Simulation summary

Calculations on orthorhombic K3BrF2 [Immm] with r²SCAN+rVV10 yield a b-axis electron effective mass of 0.43 m_e, an electron effective mass along the a axis of 0.49 m_e and an electron mass parallel to the c-axis of 0.55 m_e.

With r²SCAN shifted to the HSE06 gap, we obtain for BaBi2F8 [C2/m] an index of refraction at 589 nm for light polarized 43° from the c-axis of 1.75, a principal refractive index at 589 nm (32° from a) of 1.77 and a refractive index along the b axis at 589 nm of 1.77.

With r²SCAN, we obtain for tetragonal Sr-Pd-Ga-Sn compound Sr2Pd4Ga3Sn [P-4m2] (remark: metallic, and in good metals electrons carry most of the heat) a B/G of 3.63, a longitudinal sound velocity of 3.96 km/s, a transverse acoustic velocity of 1.78 km/s, a mean acoustic wave velocity of 2.01 km/s, a θD of 217 K and a κ_min of 0.55 W/(m·K).

With r²SCAN, we obtain for rhombohedral Ba-Sr-Pt compound Ba8Sr6Pt [R-3] a shortest Ba–Pt distance of 3.12 Å, a first-neighbor distance r(Sr–Sr) of 4.38 Å and a shortest Ba–Sr distance of 4.41 Å.

Calculations on monoclinic calcium yttrium niobium oxide Ca2YNbO6 [C2/m] with HSE yield a calculated energy gap of 4.81 eV.

With r²SCAN+U shifted to the HSE06 gap, we obtain for trigonal sodium thallium uranium chloride NaTlUCl6 [P-31c] a refractive index extrapolated to infinite wavelength of 1.71, an ion-clamped dielectric constant of 2.94, a n at 589 nm of 1.75, a zero-frequency electronic birefringence Δn(0) of 0.003, a Δn(589 nm) of 0.003 and an Abbe value of 30.

Calculations on rhombohedral Sr-Rh-Zn compound Sr2Rh5Zn12 [R-3m] with r²SCAN yield a reflectivity at 450 nm of 54 %, a reflectivity at 550 nm of 54 %, a reflectivity at 633 nm of 55 % and a reflectivity at 650 nm of 57 %.

Calculations on tetragonal Ta-Rh-In compound TaRh4In3 [P4/mmm] with r²SCAN yield an optical dielectric constant (real part, 633 nm) of 2.5 and an imaginary part of the dielectric function at 633 nm of 18.

Calculations on tetragonal yttrium gold aluminum silicide Y2Au3Al4Si [P-4m2] with r²SCAN yield a V/N of 19.1 Å³/atom.

With r²SCAN+rVV10, we obtain for monoclinic KAuBrCl2 [C2/m] an EFG tensor eigenvalue Vzz for K of -0.58 ×10²¹ V/m², a potassium electric field gradient (EFG) asymmetry parameter of 0.31, an abs(CQ) for K of 0.839 MHz, a maximum potassium nuclear quadrupole resonance (NQR) frequency of 0.426 MHz, an EFG tensor eigenvalue Vzz for Br of 36.7 ×10²¹ V/m² and a bromine electric field gradient (EFG) asymmetry parameter of 0.06.

With r²SCAN+rVV10, we obtain for cubic calcium lanthanum phosphide CaLa3P4 [Pm-3m] a La 5d electron count per atom (filled states) of 2.0, a La 4f electron count per atom (filled states) of 0.2, a La 4f-band center vs. EF (occupied states) of -0.76 eV, a P 3p electron count per atom (filled states) of 4.1 and a P 3p-band center vs. EF (occupied states) of -1.05 eV.

Calculations on NbPdGa [I4mm] with r²SCAN yield a hyperbolic bandwidth of 0.00 eV and an avg. Im ε_inter for λ from 800 to 2500 nm of 30.